Computed values

methylated amorphous SiO2 (a model of SiOCH), with 2.8 Si-CH3 and 1.4 OH per nm², reaction RuCpEt(CO)2 → Ru(C5H5)Et(CO)* + CO (RuCpEt(CO)2 = dicarbonyl(cyclopentadienyl)(ethyl)ruthenium) at a full inhibitor layer of bis(dimethylamino)dimethylsilane (bound by SiMe2(NMe2)2 + H* → SiC4H12N* + C2H7N; 0.7 per nm²), 1.45 nm² cell, gas at 10 Pa by transition-state theory on ωB97M-V//r2SCAN+rVV10 (remark: not checked against measurements; from a constrained structure, not a true saddle; one patch of a glass that a learned potential made; the slab may have a lower form; with estimated vibrations) -> log10 of the net turnover frequency in s⁻¹ at 150 °C, neglecting competing reactions -24.0, log10 of the net turnover frequency in s⁻¹ at 250 °C, neglecting competing reactions -19.7, log10 of the net turnover frequency in s⁻¹ at 350 °C, neglecting competing reactions -16.8